First-principles data

PBEsol gives beryllium magnesium oxide (Be<sub>3</sub>MgO<sub>4</sub>) [Pm] (remark: doubtful) a hole conductivity effective mass (directional harmonic mean) of 2.352 m_e. PBE+D3(BJ) gives CdB2I8 [P-3m1] (remark: doubtful) a hole conductivity effective mass (directional harmonic mean) of 1.064 m_e. LDA predicts that strontium titanate [P4mm] (remark: doubtful) has a hole conductivity effective mass (directional harmonic mean) of 1.092 m_e. rSCAN gives tantalum vanadium oxide (TaVO<sub>5</sub>) [Cm] a hole conductivity effective mass (directional harmonic mean) of 2.229 m_e. PBEsol gives GaAl2As3 [Imm2] (+2% biaxial strain in the (001) plane) a hole conductivity effective mass (directional harmonic mean) of 0.164 m_e, an E<sub>strained</sub> − E<sub>unstrained</sub> of 5.913 meV atom⁻¹ and an average in-plane normal stress (+ tensile, − compressive) of 2.041 GPa. PBE gives NaZnHCl2 [No. 47] (at 5 GPa) a hole conductivity effective mass (directional harmonic mean) of 1.123 m_e. PBE+D3(BJ) gives Al<sub>3</sub>As<sub>2</sub>Sb [I-4m2] a hole conductivity effective mass (directional harmonic mean) of 0.213 m_e. PBE gives yttrium scandium aluminum oxide (YScAl<sub>2</sub>O<sub>6</sub>) [I-42m] a hole conductivity effective mass (directional harmonic mean) of 1.108 m_e. PBE gives Si<sub>3</sub>CO<sub>8</sub> [C2] a hole conductivity effective mass (directional harmonic mean) of 2.215 m_e, an isotropic shear modulus μ (Hill approximation) of 50.71 GPa, an E<sub>VRH</sub> of 101.5 GPa, a Poisson's ratio (Hill) of 0.001 and a polycrystalline longitudinal sound velocity of 6.330 km/s. PBEsol+D3(BJ) gives rock-salt potassium bromide [Fm-3m] (pressurized to 4 GPa) a hole conductivity effective mass (directional harmonic mean) of 1.012 m_e. PBE predicts that HfZr2SnS8 [I-4] has a hole conductivity effective mass (directional harmonic mean) of 0.552 m_e. GLLB-SC gives rutile-type calcium bromide (pressurized to 2 GPa) a hole conductivity effective mass (directional harmonic mean) of 1.726 m_e. PBEsol+D3(BJ) predicts that B<sub>3</sub>PAsSb [P3m1] has a hole conductivity effective mass (directional harmonic mean) of 0.268 m_e. optB88-vdW gives In6TeSSe4 [Cm] a hole conductivity effective mass (directional harmonic mean) of 0.259 m_e. RPBE gives ordered Mg<sub>0.5</sub>Zn<sub>0.5</sub>O [R-3m] (+2% equibiaxial strain in (0001), other strain components zero) a hole conductivity effective mass (directional harmonic mean) of 1.285 m_e, an E<sub>strained</sub> − E<sub>unstrained</sub> of 8.778 meV atom⁻¹ and an average in-plane normal stress (+ tensile, − compressive) of 6.676 GPa. LDA gives WMo<sub>3</sub>S<sub>3</sub>Se<sub>5</sub> [P3m1] ((0001) biaxial strain, ε = +2.4%) (remark: doubtful: the gap is so narrow that the bands may be inverted) a hole conductivity effective mass (directional harmonic mean) of 0.774 m_e. rVV10 predicts that PbMgSeTe [R3m] has a hole conductivity effective mass (directional harmonic mean) of 0.374 m_e, an isotropic shear modulus μ (Hill approximation) of 9.68 GPa, an E<sub>VRH</sub> of 26.52 GPa, a stiffness matrix element C11 of 46.66 GPa and a stiffness matrix element C12 of 27.40 GPa. PBEsol gives ordered TlBr<sub>0.5</sub>I<sub>0.5</sub> [P4/mmm] a hole conductivity effective mass (directional harmonic mean) of 0.293 m_e, an isotropic shear modulus μ (Hill approximation) of 7.26 GPa, an E<sub>VRH</sub> of 19.34 GPa, a stiffness matrix element C11 of 29.25 GPa and a stiffness matrix element C12 of 23.01 GPa. PBEsol predicts that a sheet of Bi<sub>2</sub>SbAsSe<sub>3</sub>Te<sub>3</sub> (both in-plane lattice constants changed by -2%) (remark: doubtful) has a hole conductivity effective mass (directional harmonic mean) of 0.471 m_e. GLLB-SC predicts that ordered Sn<sub>0.5</sub>Ge<sub>0.5</sub>S [Pmn2<sub>1</sub>] has a hole conductivity effective mass (directional harmonic mean) of 0.362 m_e. LDA predicts that ordered Ta<sub>0.5</sub>Nb<sub>0.5</sub>N [C2] (-3.6% strain along [100], no Poisson relaxation) (remark: doubtful: the gap is so narrow that the bands may be inverted) has a hole conductivity effective mass (directional harmonic mean) of 0.738 m_e. PBEsol gives ScGa2AlO6 [Cm] (remark: doubtful) a hole conductivity effective mass (directional harmonic mean) of 2.622 m_e. PBEsol gives TaSbO5 [I4mm] (at 4 GPa) (remark: doubtful) a hole conductivity effective mass (directional harmonic mean) of 1.440 m_e. r2SCAN+rVV10 predicts that lead hafnium titanium oxide (Pb<sub>2</sub>HfTiO<sub>6</sub>) [P4mm] has a hole conductivity effective mass (directional harmonic mean) of 0.536 m_e.